Calculated properties

Ca1 Pt5 (space group P6/mmm) by LDA -> density of electronic states g(E) within roughly 0.2 eV on either side of the Fermi level 0.578 states/eV per atom
Al3 Ni1 (space group P-6m2) by r²SCAN -> density of electronic states g(E) within roughly 0.2 eV on either side of the Fermi level 0.395 states/eV per atom
B2 RhY by rev-vdW-DF2 (remark: doubtful) -> density of electronic states g(E) within roughly 0.2 eV on either side of the Fermi level 0.396 states/eV per atom, Fermi-surface average of vF 3.815 10⁵ m/s
C1 Hf1 N1 Ta1 (space group P3m1), on the lattice of HfZrCN by PBEsol -> density of electronic states g(E) within roughly 0.2 eV on either side of the Fermi level 0.202 states/eV per atom, Fermi-surface average of vF 4.648 10⁵ m/s, direction-averaged Drude plasma frequency 3.531 eV, Drude ħω_p (ab-plane component) 2.841 eV, intraband plasma frequency ωp (E ∥ c) 4.612 eV, orientation-averaged ρλ product 21.84 10⁻¹⁶ Ω m²
C15 Laves phase TaV2, +3% biaxial strain in the (001) plane by PW91 -> density of electronic states g(E) within roughly 0.2 eV on either side of the Fermi level 1.240 states/eV per atom, total energy per atom referenced to zero strain 17.69 meV/atom, average in-plane stress (tensile positive) 6.429 GPa
Al6 Ti1 W1 (space group Cmmm) by PBEsol -> density of electronic states g(E) within roughly 0.2 eV on either side of the Fermi level 0.237 states/eV per atom, shear modulus (VRH average) 105.6 GPa, E_VRH 251.2 GPa, isotropic Poisson ratio (VRH) 0.189, vL (polycrystal) 7.128 km s⁻¹, polycrystalline transverse sound velocity 4.413 km s⁻¹
β-Sn, at 3 GPa by PBE+SOC -> density of electronic states g(E) within roughly 0.2 eV on either side of the Fermi level 0.434 states/eV per atom, Fermi-surface average of vF 13.12 10⁵ m/s
Al1 Li2 Rh1 (space group F-43m) by LDA -> density of electronic states g(E) within roughly 0.2 eV on either side of the Fermi level 0.323 states/eV per atom, Fermi-surface average of vF 7.906 10⁵ m/s